Simulation summary

According to HSE06 on r2SCAN geometries, an O atom (neighbours Ga at 1.94 Å (which has 5 O), Zn at 1.95 Å (4 O), In at 2.21 Å (5 O), In at 2.33 Å (4 O); 4.62 Å from the defect) at an O vacancy holding two H (charge +1; as one H on metal and a hydroxyl; the missing O was bonded to 1 In, 1 Ga and 1 Zn; nearest metals Ga at 1.7 Å, Zn at 2.0 Å, Zn at 2.9 Å, In at 3.0 Å and In at 3.6 Å) in amorphous InGaZnO4 of low density (5.24 g/cm³) (remark: not checked against measurements; a learned potential made the glass) has a contact hyperfine parameter for O-17 of -68.2 MHz, a ¹⁷O hyperfine principal value (smallest in magnitude) of -58.7 MHz, a ¹⁷O hyperfine principal value (intermediate in magnitude) of -58.8 MHz and a principal ¹⁷O hyperfine coupling constant of largest magnitude of -87.1 MHz.